Simulation summary

InGaZnO4 (amorphous, low density, 5.24 g/cm³), O atom (neighbours Ga at 1.82 Å (which has 5 O), Ga at 1.92 Å (4 O), Zn at 1.97 Å (4 O); 2.48 Å from the defect) at interstitial H (charge -1; as H on metal; nearest metals Ga at 1.6 Å, In at 2.0 Å, Ga at 2.9 Å, Ga at 3.1 Å and Ga at 3.1 Å) | HSE06 ΔSCF on r2SCAN geometries (remark: not checked against measurements; a learned potential made the glass; usually not the lowest form at this charge; without the cell's charged background, about 0.2 eV higher per unit of positive charge) | ΔBE(O 1s) relative to the O mean in the defect-free film -0.14 eV